First-principles data

Ni, Ta–vacancy pair moving on the Ni sublattice, path: the lowest for long-range travel / RPBE (remark: this method missed its lab check) / E<sub>m</sub>(ΔV/V<sub>0</sub> = -1.5%, hydrostatic strain) 1.027 eV / E<sub>m</sub>(ΔV/V<sub>0</sub> = +1.5%, hydrostatic strain) 0.956 eV / activation energy for migration in the most favorable orientation, (111) biaxial strain of -2% 1.044 eV / activation energy for migration in the most favorable orientation, (111) biaxial strain of +2% 0.925 eV / E<sub>m</sub> under [100] uniaxial stress at -1% strain (most favourable orientation) 0.953 eV / E<sub>m</sub> under [100] uniaxial stress at +1% strain (most favourable orientation) 0.928 eV
cubic CaF<sub>2</sub> (No. 225), diffusion of interstitial Ga, path: the lowest for long-range travel, charge +1 / r²SCAN (remark: a rival form or path lies close; not checked against measurements) / E<sub>m</sub>(ΔV/V<sub>0</sub> = -1.5%, hydrostatic strain) 1.701 eV / E<sub>m</sub>(ΔV/V<sub>0</sub> = +1.5%, hydrostatic strain) 1.529 eV / activation energy for migration in the most favorable orientation, (001) biaxial strain of -2% 1.701 eV / activation energy for migration in the most favorable orientation, (001) biaxial strain of +2% 1.365 eV / E<sub>m</sub> under [110] uniaxial stress at -1% strain (most favourable orientation) 1.589 eV / E<sub>m</sub> under [110] uniaxial stress at +1% strain (most favourable orientation) 1.544 eV
InP, Y–vacancy pair moving on the In sublattice, path: the lowest for long-range travel, charge -3 / r²SCAN (remark: a rival form or path lies close; this method missed its lab check) / E<sub>m</sub>(ΔV/V<sub>0</sub> = -1.5%, hydrostatic strain) 1.742 eV / E<sub>m</sub>(ΔV/V<sub>0</sub> = +1.5%, hydrostatic strain) 1.760 eV / activation energy for migration in the most favorable orientation, (001) biaxial strain of -2% 1.615 eV / activation energy for migration in the most favorable orientation, (001) biaxial strain of +2% 1.639 eV / E<sub>m</sub> under [110] uniaxial stress at -1% strain (most favourable orientation) 1.690 eV / E<sub>m</sub> under [110] uniaxial stress at +1% strain (most favourable orientation) 1.723 eV